Simulation summary

crystal, space group, case, functional, remark, result
UNCl, P4/nmm, -, PBEsol+U, -, maximum local spin moment 2.009 μ_B
RuCaO3, Pnma, "(0 0 1) surface plane, t_film = 7.9 Å", PBEsol, doubtful: the result may have an error that comes from the set-up or the analysis, maximum local spin moment 1.026 μ_B
VTl2AgCl6, -, "thin (10-10)-oriented layer, film thickness ~12 Å, plane indexed on the ordered lattice, F replacing the outermost Cl atoms", HISS, -, maximum local spin moment 1.564 μ_B
hexagonal Gd2O3, -, -, BEEF-vdW, -, maximum local spin moment 6.756 μ_B
VTi2HfO8, Immm, -, r²SCAN, -, maximum local spin moment 0.831 μ_B; density of states within about 0.4 eV of the Fermi energy 0.229 states/eV per atom; spin polarisation of the electronic states near the Fermi level 99.76 %
Sn4MnTe5, I4, "(1 1 0) surface plane, t_film = 6.9 Å", HSE12s, not the ground state, maximum local spin moment 4.699 μ_B
Ga2ZnIr4Fe, P4/mmm, -, PBEsol, -, maximum local spin moment 3.186 μ_B
GaZnFe4, C2/m, "(1 1 0) surface plane, t_film = 14.0 Å", PBEsol, doubtful: the result may have an error that comes from the set-up or the analysis, maximum local spin moment 2.542 μ_B
CrPO5, P4/n, -, optPBE-vdW, -, maximum local spin moment 1.003 μ_B
GdNbO4, C2/c, -, r²SCAN, -, maximum local spin moment 6.750 μ_B
YAcNa2S4, P2/m, "As atom occupying a S lattice site (next to 2 Ac, 3 Na and 1 Y), sublattice concentration 1/16", HSE06, "doubtful: differences from other cells or methods may come from unequal k-meshes, smearings or other settings", maximum local spin moment 0.350 μ_B
NdOBr, P4/nmm, "(100) surface, 4.0 Å film", r²SCAN, -, maximum local spin moment 2.882 μ_B
CoBaF6, R-3m, "(11-20) surface plane, t_film = 10.9 Å", r²SCAN+rVV10, -, maximum local spin moment 3.470 μ_B
Cs2LiFeCl6, Fm-3m, "(110) surface, 14.1 Å film", r²SCAN, not the ground state, maximum local spin moment 4.049 μ_B
SrSm2Al2O7, I4/mmm, -, r²SCAN, -, maximum local spin moment 4.900 μ_B
lithium niobate-type ZnGeO3, -, "Fe atom occupying a Zn lattice site, sublattice concentration 1/8", r²SCAN, -, maximum local spin moment 3.547 μ_B
Hf5Co4Pd, P4/mmm, "(101) surface, 9.2 Å film", r²SCAN, -, maximum local spin moment 1.523 μ_B
tetragonal perovskite HfSrO3, -, "Y atom occupying a Hf lattice site, sublattice concentration 1/6", PBEsol, doubtful: the cell's symmetry or starting geometry may have kept it from a lower structure, maximum local spin moment 0.235 μ_B
CrSiTe3, R-3, "two-dimensional crystal, 2-layer stack", LDA, -, maximum local spin moment 2.850 μ_B
W3VSe8, P-6m2, -, HSE06+D3(BJ), -, maximum local spin moment 1.259 μ_B
Co3FeNbZr, R3m, -, mBEEF, doubtful, maximum local spin moment 2.314 μ_B
CrNaCs2F6, Fm-3m, "(1 1 0) surface plane, t_film = 12.2 Å", LDA+U, -, maximum local spin moment 2.822 μ_B
Ga4Co3Mn, P4/mmm, -, r²SCAN+rVV10, -, maximum local spin moment 3.285 μ_B
MnSe, I-4m2, -, PBEsol, -, maximum local spin moment 4.014 μ_B